Simulation summary

| Compound | Symmetry | Functional | Bulk modulus [GPa] | observed |
|---|---|---|---|---|
| orthorhombic Nd$_{2}$O$_{5}$C | Cmcm, #63 | r2SCAN+rVV10 | 132 | - |
| monoclinic TiFe$_{2}$O$_{5}$ | C2/c, #15 | r2SCAN | 203 | - |
| EuGd2S4 | I-42d | r2SCAN | 71 | - |
| orthorhombic HfSb | Cmcm, #63 | r2SCAN | 105 | - |
| tetragonal Ga$_{4}$Rh$_{5}$Fe | P4/mmm, #123 | r2SCAN | 212 | - |
| monoclinic In$_{2}$ZnTeS$_{3}$ | P2/m, #10 | r2SCAN+rVV10 | 37 | - |
| rhombohedral TlSc$_{2}$S | R$\bar{3}$m, #166 | r2SCAN | 82 | - |
| tetragonal InPd$_{5}$Te | P4/mmm, #123 | r2SCAN | 138 | - |
| orthorhombic SnZrO$_{4}$ | Cmmm, #65 | r2SCAN+rVV10 | 214 | - |
| hexagonal WSr$_{3}$N$_{3}$ | P6$_{3}$/m, #176 | r2SCAN | 61 | - |
| orthorhombic La$_{4}$O$_{4}$Se$_{2}$S | Amm2, #38 | r2SCAN | 83 | - |
| tetragonal Al$_{3}$PtLa | I4mm, #107 | r2SCAN | 98 | - |
| monoclinic NdKGeS$_{4}$ | P2$_{1}$, #4 | r2SCAN+rVV10 | 27 | - |
| black phosphorus (P) | Cmce | r2SCAN | 29 | bulk modulus 30.4 GPa (black, 298 K, isothermal) |
| orthorhombic Ti$_{2}$S | Pnnm, #58 | PBEsol | 163 | - |
| Cd3Ni3(AsO4)4 | P21/c | r2SCAN+U | 70 | - |
| orthorhombic Mn$_{3}$B | Cmcm, #63 | r2SCAN | 112 | - |
| triclinic WSrN$_{3}$ | P1, #1 | r2SCAN+rVV10 | 116 | - |
| AgAlSiTe4 | I-4 | r2SCAN+rVV10 | 35 | - |
| CuMg2InS4 | I-42m | r2SCAN+rVV10 | 68 | - |
| hexagonal Cd$_{4}$ErSr | P6/mmm, #191 | r2SCAN | 45 | - |
| monoclinic SnCdCu$_{2}$Te$_{3}$Se | Cm, #8 | r2SCAN+rVV10 | 54 | - |
| hexagonal Th$_{7}$Te$_{12}$ | P$\bar{6}$, #174 | r2SCAN+rVV10 | 75 | - |
| orthorhombic SnHgS$_{3}$ | C222$_{1}$, #20 | r2SCAN | 25 | - |